Task: estimate the transition-state theory on optB88-vdW//r²SCAN+rVV10 (no better than guessing on published processes) result for the initial uptake of bis(ethylcyclopentadienyl)ruthenium after the inhibitor ethanol (100 Pa; a layer with a one-molecule gap in each cell wherever it stays) on bare Co(0001) versus methylated amorphous SiO2 (a model of SiOCH), with 2.8 Si-CH3 and 1.4 OH per nm² (precursor at 10 Pa) (remark: r2SCAN+rVV10 missed its lab check on sticking probabilities; first steps on ideal surfaces, not a film's selectivity; one patch of a glass that a learned potential made; the limits are for a further step that takes 1 s or no time; the slab may have a lower form; this approach missed its lab check on selectivity; uptake on Co(0001) is rough; uptake on SiOCH is rough).
Answer: lower limit of log10 of the uptake rate on Co(0001) over that on SiOCH (150 °C) 1.4 and upper limit of log10 of the uptake rate on Co(0001) over that on SiOCH (150 °C) 5.0